Computed values

A sheet of Pt4TeS3Se4 was studied in HSE (remark: doubtful: it includes the strain energy of another functional's geometry), where its energy of mixing from PtSSe and PtTeSe as such sheets equals -4.823 meV/atom.